Relaxed structures from a DFT study of randomly placed interstitial B atoms in Co (P63/mmc); 6.2 per 100 lattice sites, begun with parallel moments

They can include metastable forms, forms that only their symmetry keeps from distorting, and reference structures, such as a clean host or a free molecule. Many lattices were held, and may come from another functional. Learned potentials proposed many of the starting structures, and made any amorphous part.

A periodic cell (12 B and 192 Co atoms, net moment 284 μB), relaxed in PBEsol with the lattice free:
204
Lattice="11.0992 2.2277 4.0071 4.9955 -0.0159 -12.1876 -2.3988 12.9059 0.0581" pbc="T T T"
Co 4.978 1.391 -11.166
Co 7.436 1.371 -11.118
Co 6.186 3.529 -11.134
Co 5.026 5.641 -11.059
Co 3.754 7.901 -11.068
Co 6.185 7.88 -11.121
Co 5.023 10.045 -11.085
Co 3.798 12.16 -11.129
B 7.517 12.953 -10.156
B 7.848 8.31 -10.121
Co 9.638 7.197 -9.426
Co 11.232 9.485 -9.335
Co 3.728 0.681 -9.158
Co 4.957 2.805 -9.153
Co 7.448 2.842 -9.176
Co 9.906 2.9 -9.203
Co 12.376 2.925 -9.202
Co 11.094 5.025 -9.25
Co 6.189 0.683 -9.139
Co 6.227 4.913 -9.136
Co 3.741 4.976 -9.116
Co 8.667 4.981 -9.14
Co 2.548 7.141 -9.078
Co 4.957 7.13 -9.095
Co 3.821 9.294 -9.091
Co 6.317 9.273 -9.087
Co 2.597 11.473 -9.107
Co 5.042 11.473 -9.117
Co 10.011 11.539 -9.143
Co 8.855 9.453 -8.967
Co 7.511 11.419 -9.037
Co 6.211 13.669 -9.004
Co 8.836 13.723 -9.048
Co 7.284 7.002 -8.877
Co 11.106 7.874 -7.778
Co 12.337 5.596 -7.41
Co 13.754 8.034 -7.408
Co 5.023 5.57 -7.252
Co 9.921 1.491 -7.157
Co 6.214 3.501 -7.155
Co 11.118 3.585 -7.151
Co 13.624 3.596 -7.167
Co 9.872 5.722 -7.193
Co 14.815 5.757 -7.176
Co 2.515 10.063 -7.205
Co 5.144 10.079 -7.213
Co 12.427 10.125 -7.179
Co 4.957 1.367 -7.134
Co 7.396 1.432 -7.141
Co 3.73 3.49 -7.136
Co 8.671 3.571 -7.135
Co 3.816 7.889 -7.059
Co 8.642 7.859 -7.067
Co 7.536 10.04 -7.086
Co 10.03 10.147 -7.073
Co 1.329 12.177 -7.06
Co 6.287 12.21 -7.089
Co 8.799 12.238 -7.122
Co 11.226 12.266 -7.119
Co 13.674 12.254 -7.109
Co 10.02 14.41 -7.099
Co 12.453 14.385 -7.108
Co 2.634 5.714 -6.982
Co 7.468 5.669 -7.029
Co 3.82 12.147 -7.044
Co 6.159 7.865 -6.945
B 11.258 6.746 -6.165
B 13.26 6.669 -6.154
B 12.215 8.393 -6.188
B 10.295 8.423 -6.115
B 4.749 6.448 -5.607
Co 3.854 9.908 -5.396
Co 5.022 2.797 -5.173
Co 6.244 4.954 -5.187
Co 7.621 11.494 -5.194
Co 6.232 13.786 -5.168
Co 3.698 0.735 -5.084
Co 6.208 0.748 -5.103
Co 2.446 2.762 -5.124
Co 7.436 2.903 -5.096
Co 9.925 2.934 -5.103
Co 12.377 2.918 -5.123
Co 3.755 4.818 -5.095
Co 8.683 5.007 -5.076
Co 11.144 5.032 -5.081
Co 13.584 5.016 -5.089
Co 2.654 7.01 -5.101
Co 1.378 9.386 -5.114
Co 6.409 9.542 -5.077
Co 12.455 11.535 -5.125
Co 10.01 11.564 -5.067
Co 8.83 13.729 -5.147
Co 11.239 13.68 -5.074
Co 1.328 4.959 -4.991
Co 7.336 7.203 -5.005
Co 8.778 9.344 -5.02
Co 0.083 11.468 -5.031
Co 2.496 11.632 -4.986
Co 5.16 11.671 -4.993
Co 9.765 7.077 -4.857
Co 11.231 9.524 -4.846
Co 4.855 8.033 -4.698
Co 12.327 7.244 -4.594
B 3.025 8.699 -4.16
B 7.482 12.963 -4.034
Co 5.193 6.04 -3.432
Co 3.704 3.274 -3.294
Co 1.441 7.848 -3.256
Co 4.98 1.385 -3.07
Co 7.409 1.493 -3.076
Co 6.161 3.635 -3.12
Co 8.646 3.632 -3.063
Co 11.13 3.628 -3.067
Co 13.591 3.596 -3.104
Co 7.517 5.787 -3.052
Co 4.998 10.056 -3.101
Co 11.217 12.255 -3.056
Co 2.42 1.338 -3.035
Co 9.889 1.582 -2.974
Co 1.278 3.536 -2.985
Co 2.652 5.676 -3.048
Co 9.94 5.738 -2.956
Co 8.73 7.981 -2.975
Co 6.393 8.076 -2.962
Co 0.103 10.05 -3.014
Co 2.535 10.15 -2.962
Co 9.964 10.147 -2.979
Co 12.492 10.113 -2.98
Co 7.543 10.162 -3.032
Co 1.283 12.202 -3
Co 3.789 12.219 -3.004
Co 9.978 14.4 -3.041
Co 12.358 5.707 -2.944
Co 6.187 12.205 -2.883
Co 8.829 12.242 -2.923
Co 11.126 7.984 -2.848
Co 3.785 7.796 -2.625
B 4.584 4.657 -2.248
B 0.299 8.407 -1.866
B 2.923 4.175 -1.783
Co 7.394 2.925 -1.078
Co 12.338 2.89 -1.062
Co 4.849 2.972 -1.084
Co 6.21 5.083 -1.101
Co 2.083 7.25 -1.083
Co 5.327 7.237 -1.077
Co 1.193 0.632 -1.013
Co 3.692 0.716 -1.049
Co -0.021 2.802 -0.992
Co 9.885 2.929 -1.016
Co 8.683 5.04 -1.04
Co 11.143 5.031 -0.982
Co 7.601 7.215 -1.006
Co 9.991 7.194 -0.961
Co 6.293 9.444 -1.025
Co 8.749 9.396 -1.024
Co 11.212 9.387 -1.019
Co 3.807 9.483 -1.023
Co 0.026 11.48 -0.993
Co 5.038 11.524 -0.991
Co 10.004 11.548 -0.978
Co 2.573 11.56 -0.986
Co 7.521 11.557 -0.975
Co 3.779 13.72 -1.005
Co 6.236 13.705 -0.963
Co 8.726 13.686 -0.977
Co 2.344 2.646 -0.87
Co 1.283 4.959 -0.908
Co -1.179 9.314 -0.912
Co 3.702 5.607 -0.757
Co -0.204 6.946 -0.761
Co 1.382 9.547 -0.816
Co 3.789 7.78 0.516
Co 4.909 1.605 0.876
Co 6.172 3.629 0.928
Co 7.446 5.749 0.919
Co 7.493 10.127 0.945
Co 3.86 12.212 0.941
Co 7.409 1.5 0.975
Co 8.632 3.603 0.964
Co 11.101 3.61 0.996
Co 3.658 3.68 0.972
Co 5.063 5.779 1.02
Co 9.915 5.762 0.98
Co 6.256 7.977 0.956
Co 8.746 7.968 0.962
Co 11.227 7.954 1.036
Co 4.988 10.074 0.991
Co 9.935 10.076 0.967
Co 1.218 12.127 0.957
Co 6.256 12.239 1.032
Co 8.728 12.248 1.039
Co 7.473 14.381 1.044
Co 9.927 14.37 1.014
Co 2.597 10.063 1.089
Co 2.43 5.831 1.171
Co 7.5 7.148 2.787
Co 8.659 5.007 2.923
Co 9.924 7.11 2.939
Co 8.605 9.432 2.923
Co 9.851 2.898 3
Co 7.468 11.564 3.036
Co 6.237 13.691 3.049
Co 8.689 13.666 3.052

A periodic cell (12 B and 192 Co atoms, net moment 284.8 μB), relaxed in PBEsol with the lattice free:
204
Lattice="1.2168 -2.1961 12.1443 -11.1564 -6.4963 0.0377 6.1597 -10.7378 -4.0126" pbc="T T T"
Co -3.738 -13.595 -3.069
Co -4.951 -15.764 -3.028
Co -2.471 -15.745 -3.02
Co -1.288 -13.592 -2.989
Co 4.997 -11.393 -2.969
Co 2.378 -11.327 -3.045
Co 3.699 -9.292 -2.993
Co 1.132 -13.461 -2.859
Co -0.147 -11.357 -2.943
B -7.183 -12.977 -1.941
B 2.629 -12.646 -1.658
B 3.718 -11.166 -1.43
Co -1.466 -7.243 -1.32
Co -5.251 -14.017 -1.24
Co 1.124 -7.593 -1.234
Co -3.622 -16.579 -1.122
Co -2.592 -14.315 -1.031
Co -3.806 -12.168 -0.954
Co -1.41 -12.217 -0.974
Co -2.573 -10.135 -1.027
Co -4.977 -10.022 -0.965
Co 2.303 -9.88 -1.042
Co -6.211 -7.885 -0.963
Co -0.097 -14.326 -0.922
Co 0.896 -11.992 -0.919
Co -7.454 -9.961 -0.932
Co 5.058 -9.785 -0.934
Co -0.121 -9.703 -0.92
Co -3.791 -8.008 -0.878
Co 2.479 -5.575 -0.946
Co -0.019 -5.515 -0.896
Co 1.259 -3.455 -0.925
Co 3.534 -7.914 -0.816
Co -6.208 -11.958 -0.701
Co -2.64 -5.123 -0.679
B -4.165 -15.094 -0.108
B -1.92 -8.571 -0.048
B -4.541 -4.208 -0.017
B 1.504 -8.665 0.346
Co 2.827 -11.912 0.356
Co -0.201 -7.431 0.735
Co 5.06 -11.437 0.852
Co -2.576 -3.021 0.864
Co -9.864 -7.192 0.975
Co -7.415 -7.141 1.05
Co -2.601 -7.046 1.02
Co 2.407 -6.973 1
Co -2.608 -15.852 1.063
Co -1.415 -13.825 1.069
Co -6.307 -13.686 1.128
Co 1.183 -13.738 1.095
Co -3.867 -13.642 1.141
Co -0.307 -11.897 1.12
Co -2.632 -11.613 1.083
Co -7.486 -11.402 1.135
Co 1.31 -10.45 1.134
Co -3.654 -9.36 1.123
Co 3.535 -9.383 1.142
Co -8.663 -9.281 1.056
Co -6.178 -9.31 1.076
Co -5.006 -7.204 1.083
Co -1.206 -5.094 1.139
Co -6.176 -4.989 1.073
Co 1.19 -4.95 1.095
Co -0.076 -2.836 1.091
Co -4.979 -11.459 1.174
Co -1.183 -9.795 1.193
Co -5.126 -15.874 1.309
Co -3.738 -5.136 1.422
Co 1.343 -8.493 2.354
Co 3.773 -12.203 2.585
Co -1.553 -8.143 2.785
Co 0.054 -6.355 2.834
Co 1.144 -12.261 3.003
Co 6.142 -12.177 3.022
Co 2.499 -5.693 3.039
Co 1.367 -3.472 2.994
Co -1.696 -2.244 2.967
Co 0.276 -1.324 2.998
Co -3.776 -16.565 3.139
Co -1.322 -16.54 3.093
Co -5.071 -14.4 3.15
Co -2.579 -14.432 3.105
Co -0.081 -14.408 3.102
Co 2.428 -14.407 3.053
Co -6.229 -12.268 3.069
Co -3.804 -12.29 3.14
Co -1.377 -12.34 3.147
Co -5.001 -10.083 3.112
Co 4.876 -10.068 3.126
Co -7.4 -10.047 3.081
Co -8.564 -7.896 3.085
Co -6.21 -7.92 3.088
Co -3.82 -7.935 3.111
Co 3.564 -7.893 3.133
Co -7.418 -5.729 3.069
Co -0.069 -10.26 3.159
Co 2.547 -10.295 3.247
Co -2.584 -10.225 3.151
Co -2.444 -5.881 3.208
Co -5.032 -5.809 3.182
Co -0.79 -4.213 3.216
Co -3.761 -3.666 3.189
B 0.035 -8.337 3.791
B 1.488 -7.26 3.896
B 2.713 -12.734 4.071
Co 0.994 -5.046 4.77
Co 4.776 -11.568 4.996
Co -7.288 -11.465 4.998
Co -2.401 -3.197 5.046
Co -3.815 -17.997 5.093
Co -5.019 -15.851 5.103
Co -2.529 -15.819 5.104
Co -0.076 -15.803 5.115
Co -6.208 -13.654 5.115
Co -3.757 -13.69 5.123
Co -1.302 -13.699 5.13
Co 1.169 -13.63 5.128
Co -2.522 -11.555 5.134
Co -0.102 -11.564 5.109
Co -4.949 -11.52 5.133
Co -3.762 -9.376 5.096
Co -8.685 -9.348 5.088
Co -6.201 -9.337 5.13
Co -1.286 -9.341 5.072
Co 3.695 -9.26 5.124
Co 1.305 -9.2 5.061
Co -2.531 -7.279 5.114
Co -9.866 -7.23 5.113
Co -7.436 -7.214 5.119
Co -4.993 -7.249 5.131
Co -3.773 -5.157 5.134
Co -6.25 -5.086 5.121
Co -0.017 -2.847 5.053
Co 3.704 -13.807 5.295
Co 2.297 -11.38 5.322
Co -0.03 -7.146 5.294
Co -1.281 -5.187 5.268
Co 2.6 -6.943 5.365
B 2.344 -4.588 6.03
Co -3.701 -16.555 7.011
Co -2.57 -10.113 7.015
Co 0.013 -10.068 6.96
Co 4.887 -10.107 6.998
Co -1.267 -16.51 7.117
Co -4.995 -14.367 7.068
Co -2.543 -14.375 7.121
Co -0.075 -14.359 7.137
Co -6.214 -12.222 7.133
Co -1.305 -12.225 7.132
Co 3.659 -12.157 7.136
Co 6.156 -12.134 7.1
Co -4.994 -10.087 7.139
Co 2.457 -9.986 7.128
Co -8.69 -7.945 7.127
Co -6.231 -7.946 7.143
Co -3.76 -7.939 7.123
Co -1.275 -7.874 7.107
Co -5.019 -5.814 7.107
Co -2.527 -5.787 7.131
Co -1.259 -3.584 7.138
Co 2.308 -14.258 7.214
Co -3.771 -12.257 7.151
Co 1.125 -12.183 7.19
Co -7.445 -10.088 7.167
Co 1.235 -7.862 7.172
Co 3.727 -7.91 7.171
Co 0.071 -5.734 7.167
Co 1.164 -3.552 7.158
Co 2.526 -5.829 7.447
Co -4.956 -15.923 8.789
Co -1.285 -9.455 8.758
Co 1.166 -9.313 8.978
Co -1.157 -5.052 9.004
Co -3.855 -5.043 9.027
Co -1.344 -13.664 9.126
Co -6.233 -13.582 9.125
Co -2.561 -11.545 9.134
Co 2.372 -11.43 9.104
Co -3.734 -9.378 9.122
Co 3.703 -9.345 9.056
Co -7.465 -7.212 9.135
Co -5.004 -7.211 9.143
Co -2.544 -7.129 9.092
Co -0.013 -2.87 9.148
Co -3.812 -13.695 9.179
Co -4.988 -11.494 9.157
Co -0.102 -11.437 9.152
Co -8.691 -9.354 9.156
Co -6.206 -9.348 9.154
Co -0.091 -7.243 9.239
Co 1.235 -4.996 9.209
Co -7.417 -11.476 9.253
Co 2.416 -7.221 9.263
B -2.105 -8.634 10.265
Co -2.47 -5.316 10.822
Co -3.802 -8.006 11.139
Co -8.673 -7.914 11.126
Co -4.969 -5.746 11.142
Co 0.058 -5.602 11.129
Co -7.431 -10.028 11.169
Co -6.213 -7.909 11.163
Co -1.161 -3.488 11.239
Co 1.257 -3.514 11.166

A periodic cell (12 B and 192 Co atoms, net moment 284.1 μB), relaxed in PBEsol with the lattice free:
204
Lattice="-4.9675 8.5536 8.1013 -4.9529 -8.5753 8.1332 9.9261 -0.0236 8.1211" pbc="T T T"
Co 0.109 -1.391 2.934
Co -1.261 0.695 3.103
Co 1.274 0.705 3.107
B -1.186 -2.091 4.08
Co 3.479 -0.574 4.757
Co -2.475 1.469 5.011
Co -2.522 -2.876 5.146
Co 1.165 -0.707 5.095
Co -0.01 1.439 5.11
Co 2.427 1.48 5.111
Co -1.27 3.563 5.095
Co 0.113 -2.916 5.164
Co -1.294 -0.597 5.232
B 3.893 -1.917 6.033
B 4.784 -0.22 6.103
Co -3.489 0.514 6.835
Co -3.76 -3.572 7.091
Co -1.126 -3.56 7.097
Co 1.299 -3.571 7.131
Co 0.025 -1.423 7.144
Co 1.235 0.728 7.121
Co -2.469 2.826 7.082
Co -0.008 2.861 7.102
Co 2.457 2.871 7.106
Co -3.7 4.974 7.103
Co -1.266 4.963 7.124
Co -2.27 -5.838 7.181
Co -2.451 -1.497 7.156
Co 2.421 -1.394 7.166
Co -1.17 0.743 7.175
Co 6.205 0.68 7.175
Co 3.645 0.803 7.219
Co 5.157 -1.578 7.392
B -3.934 1.86 8.089
B -2.47 -4.305 8.232
Co 1.266 -4.988 9.115
Co -4.99 -2.87 9.133
Co 2.483 -2.862 9.14
Co -1.207 -0.7 9.146
Co -3.764 -0.642 9.075
Co 0.017 1.432 9.146
Co -1.239 3.547 9.129
Co 1.22 3.548 9.095
Co 3.72 3.535 9.109
Co -4.95 5.646 9.136
Co -2.485 5.671 9.096
Co 0 5.684 9.103
Co -3.681 7.851 9.111
Co -2.478 -7.186 9.17
Co 4.958 -2.97 9.183
Co 0.027 -2.853 9.165
Co 8.687 -0.769 9.192
Co 1.237 -0.717 9.151
Co 3.712 -0.733 9.17
Co 6.215 -0.685 9.23
Co -2.427 1.391 9.22
Co 2.457 1.421 9.16
Co 4.958 1.422 9.159
Co 7.411 1.419 9.228
Co -3.724 3.55 9.153
Co -4.956 -7.24 9.326
Co -3.817 -5.118 9.289
Co -1.114 -5.046 9.297
Co -2.485 -2.733 9.252
Co -5.096 1.426 9.517
Co -2.512 7.077 11.035
Co -1.209 -7.797 11.063
Co 2.414 -5.714 11.08
Co -3.745 -3.683 11.134
Co 3.679 -3.571 11.125
Co 6.204 -3.547 11.062
Co 4.932 -1.469 11.129
Co -5.025 -1.392 11.076
Co 7.366 -1.42 11.102
Co -2.403 -1.337 11.119
Co 1.212 0.694 11.118
Co 3.724 0.697 11.126
Co 0.005 2.85 11.148
Co 4.949 2.838 11.146
Co 2.483 2.883 11.067
Co -6.206 4.897 11.089
Co 1.25 4.944 11.077
Co -3.699 4.963 11.145
Co -1.241 4.966 11.108
Co 3.73 4.987 11.093
Co -0.036 7.116 11.065
Co -2.477 -5.738 11.224
Co 0.023 -5.721 11.214
Co -6.219 -3.573 11.203
Co -1.224 -3.569 11.204
Co 1.235 -3.571 11.166
Co 0.014 -1.433 11.182
Co 2.462 -1.444 11.154
Co -3.699 0.708 11.249
Co -1.212 0.724 11.182
Co 6.168 0.703 11.206
Co -2.462 2.85 11.169
Co 7.42 2.827 11.181
Co -5 -5.757 11.26
Co -6.26 0.646 11.285
Co -4.93 2.893 11.26
B -3.725 -2.144 12.207
Co 6.422 -4.948 12.862
Co 2.426 1.502 12.948
Co 3.502 -5 13.013
Co 0.074 5.574 13.041
Co 4.939 -2.929 13.127
Co 3.777 -0.784 13.108
Co 6.163 -0.819 13.102
Co 3.707 3.549 13.116
Co -2.481 5.697 13.115
Co 1.266 7.706 13.147
Co -0.041 -7.134 13.171
Co -3.731 -5.008 13.228
Co -1.249 -5.02 13.212
Co 1.181 -4.998 13.22
Co -7.455 -2.871 13.212
Co 0.018 -2.86 13.184
Co 2.457 -2.85 13.185
Co -6.2 -0.751 13.223
Co -1.21 -0.716 13.191
Co 1.266 -0.702 13.182
Co -7.427 1.399 13.173
Co -4.97 1.427 13.219
Co -2.464 1.432 13.192
Co -0.015 1.424 13.158
Co 4.919 1.392 13.18
Co -6.14 3.541 13.202
Co -1.225 3.548 13.157
Co 1.26 3.537 13.165
Co -3.664 3.553 13.208
Co 6.204 3.558 13.158
Co 2.474 5.632 13.228
Co 4.996 5.666 13.229
Co 2.403 -7.105 13.275
Co -5.051 -2.925 13.301
Co -2.393 -2.912 13.292
Co -3.717 -0.62 13.297
B 4.997 -4.703 14.121
B 6.109 -6.192 14.283
B 2.747 0.292 14.345
Co 2.541 2.693 15.139
Co 4.941 2.945 15.061
Co -0.007 -5.733 15.228
Co -3.728 -3.592 15.231
Co -1.213 -3.613 15.214
Co 1.253 -3.586 15.213
Co -7.414 -1.466 15.233
Co -4.959 -1.469 15.233
Co 0.006 -1.472 15.177
Co 2.53 -1.464 15.243
Co 4.992 -1.532 15.192
Co -2.468 -1.445 15.206
Co -6.176 0.635 15.219
Co -3.729 0.721 15.209
Co -1.264 0.702 15.171
Co 1.108 0.696 15.22
Co -4.881 2.849 15.212
Co -2.445 2.848 15.192
Co 0.001 2.835 15.175
Co 1.285 4.871 15.213
Co 3.717 4.94 15.205
Co -1.215 4.961 15.216
Co 2.417 -5.731 15.274
Co 3.687 -3.633 15.252
Co -8.713 0.667 15.272
Co 2.469 7.029 15.404
Co 5.055 7.031 15.368
Co 3.669 -7.856 15.488
Co 4.18 0.691 15.511
Co 4.753 -5.873 15.598
Co -3.753 -0.712 17.145
Co -1.231 -0.741 17.127
Co -2.527 1.419 17.135
Co 0.032 1.428 17.149
Co -2.465 -2.937 17.151
Co 0 -2.941 17.152
Co -6.192 -0.751 17.221
Co 1.265 -0.724 17.153
Co 2.477 1.344 17.202
Co -4.952 1.411 17.215
Co -1.241 3.527 17.199
Co 1.287 3.496 17.18
Co 3.734 3.514 17.18
Co 1.22 -5.034 17.265
Co 2.462 -2.884 17.261
Co 3.695 -0.786 17.293
Co 2.492 5.621 17.254
Co 3.646 -4.988 17.399
Co 0.182 -1.568 19.005
Co -2.635 -1.544 18.99
Co -1.245 0.904 18.983
Co 2.56 2.743 19.14
Co -3.724 0.681 19.221
Co 1.223 0.688 19.232
Co 0.011 2.884 19.169
Co 1.26 -3.642 19.289
Co 2.498 -1.475 19.313
B -1.241 -1.84 20.284
B -0.27 -0.187 20.267
B -2.174 -0.148 20.272
Co -0.153 1.489 21.29
Co 1.278 -0.764 21.375
Co -1.231 -0.722 21.871
